TlRhHo4 (331) (#216) by DFT-r2SCAN -> E_surf 1.20 J m-2